Simulation summary

[PBEsol] MoTi (Cmmm): density of states N(E) averaged over approximately EF ± 0.2 eV = 1.138 states/eV per atom, Fermi-surface average of vF = 4.650 10⁵ m/s
[PBE] Pd2CoHf3Ge3 (Amm2): density of states N(E) averaged over approximately EF ± 0.2 eV = 0.591 states/eV per atom
[BLYP] MgSi (010) surface (P-1), d_slab = 17.3 Å: density of states N(E) averaged over approximately EF ± 0.2 eV = 0.296 states/eV per atom
[PBE] Ir2Ru (0001) surface (P-3m1), d_slab = 6.7 Å: density of states N(E) averaged over approximately EF ± 0.2 eV = 1.310 states/eV per atom
[RPBE] AuBe (P213), (001) surface, 11.6 Å film: density of states N(E) averaged over approximately EF ± 0.2 eV = 0.195 states/eV per atom
[r2SCAN] ZrHfSi2 (Pmc21): density of states N(E) averaged over approximately EF ± 0.2 eV = 0.212 states/eV per atom
[r2SCAN+rVV10] MoWN2 (11-20) surface (P3m1), d_slab = 8.7 Å: density of states N(E) averaged over approximately EF ± 0.2 eV = 0.521 states/eV per atom
[PBEsol] Al2NiPt (100) surface (I4/mmm), d_slab = 8.3 Å: density of states N(E) averaged over approximately EF ± 0.2 eV = 0.369 states/eV per atom
[rev-vdW-DF2] WHfC, (11-20) slab, approximately 8 Å thick, with Zr on the outermost Hf sites: density of states N(E) averaged over approximately EF ± 0.2 eV = 0.711 states/eV per atom
[LDA] PbSc2 (10-10) surface (P63/mmc), d_slab = 8.9 Å: density of states N(E) averaged over approximately EF ± 0.2 eV = 1.601 states/eV per atom
[PBE] Zr2NiP (P21/m), (010) surface, 3.6 Å film: density of states N(E) averaged over approximately EF ± 0.2 eV = 1.240 states/eV per atom
[LDA] NiMnO2 (110) surface (P4/mmm), d_slab = 4.4 Å (remark: not the ground state; doubtful): density of states N(E) averaged over approximately EF ± 0.2 eV = 0.723 states/eV per atom, spin polarisation near the Fermi level = -38.70 %
[r2SCAN+rVV10] NiCoFe2 (010) surface (Cm), d_slab = 5.0 Å: density of states N(E) averaged over approximately EF ± 0.2 eV = 0.802 states/eV per atom, spin polarisation near the Fermi level = -54.78 %, highest spin magnetic moment among all atomic sites = 3.160 Bohr magnetons
[revPBE] NiPdCo (P3m1): density of states N(E) averaged over approximately EF ± 0.2 eV = 1.172 states/eV per atom, Fermi-surface average of vF = 3.075 10⁵ m/s, spin polarisation near the Fermi level = -72.83 %, highest spin magnetic moment among all atomic sites = 1.816 Bohr magnetons
[r2SCAN] Al3Cu (111) surface (Pm-3m), d_slab = 4.5 Å (remark: doubtful): density of states N(E) averaged over approximately EF ± 0.2 eV = 0.655 states/eV per atom
[r2SCAN] CuAl (R-3m): density of states N(E) averaged over approximately EF ± 0.2 eV = 0.294 states/eV per atom, Fermi-surface average of vF = 9.570 10⁵ m/s
[PBE] CuCo2 (P2/m): density of states N(E) averaged over approximately EF ± 0.2 eV = 1.083 states/eV per atom, spin polarisation near the Fermi level = -70.79 %, highest spin magnetic moment among all atomic sites = 1.647 Bohr magnetons
[r2SCAN] Pt2AgZn (P4/mmm), (110) surface, 8.1 Å film: density of states N(E) averaged over approximately EF ± 0.2 eV = 0.424 states/eV per atom
[PBE] B2 NiAl (110) surface (Pm-3m), d_slab = 4.1 Å: density of states N(E) averaged over approximately EF ± 0.2 eV = 0.715 states/eV per atom
[PBEsol] Al2Ti, (010) slab, approximately 12 Å thick, with Ir on the outermost Al sites: density of states N(E) averaged over approximately EF ± 0.2 eV = 0.716 states/eV per atom
[PW91] NiCoTi2Si2 (100) surface (Pmn21), d_slab = 3.7 Å: density of states N(E) averaged over approximately EF ± 0.2 eV = 0.857 states/eV per atom
[PBE] Rh, (111) slab, roughly 9 angstroms thick: density of states N(E) averaged over approximately EF ± 0.2 eV = 1.643 states/eV per atom
[LDA] AgW2 (11-20) surface (P-3m1), d_slab = 11.6 Å: density of states N(E) averaged over approximately EF ± 0.2 eV = 0.815 states/eV per atom
[PBEsol] Sn2Ir (110) surface (Fm-3m), d_slab = 9.0 Å (remark: doubtful): density of states N(E) averaged over approximately EF ± 0.2 eV = 0.698 states/eV per atom
[PBEsol] Al5Cu4Fe (101) surface (P4/mmm), d_slab = 5.7 Å (remark: doubtful): density of states N(E) averaged over approximately EF ± 0.2 eV = 0.573 states/eV per atom
[PW91] HfZr (R-3m), (10-10) surface, 6.3 Å film: density of states N(E) averaged over approximately EF ± 0.2 eV = 1.253 states/eV per atom
[PBEsol] Nb3ZrC2N2 (P3m1): density of states N(E) averaged over approximately EF ± 0.2 eV = 0.393 states/eV per atom, shear modulus (VRH average) = 153.8 GPa, Young's modulus (Voigt–Reuss–Hill average) = 394.8 GPa, stiffness matrix element C11 = 547.0 GPa, stiffness matrix element C12 = 177.8 GPa, stiffness matrix element C13 = 175.6 GPa
[rev-vdW-DF2] MoSiC2 (P63mc), (11-20) surface, 6.2 Å film: density of states N(E) averaged over approximately EF ± 0.2 eV = 0.418 states/eV per atom
[PBEsol] CoFe3 (010) surface (Cmmm), d_slab = 4.0 Å: density of states N(E) averaged over approximately EF ± 0.2 eV = 0.975 states/eV per atom, spin polarisation near the Fermi level = -58.88 %, highest spin magnetic moment among all atomic sites = 2.676 Bohr magnetons
[PBE] WVGe2Si2 (010) surface (Cmmm), d_slab = 8.0 Å: density of states N(E) averaged over approximately EF ± 0.2 eV = 0.595 states/eV per atom
[PBE] Sn (P63/mmc) (remark: doubtful): density of states N(E) averaged over approximately EF ± 0.2 eV = 0.056 states/eV per atom
[PBEsol] TiSe (100) surface (Pnma), d_slab = 9.6 Å (remark: doubtful: the cells may differ in a second way, such as a distortion that only some of them made, so their differences needn't come from the stated change): density of states N(E) averaged over approximately EF ± 0.2 eV = 0.807 states/eV per atom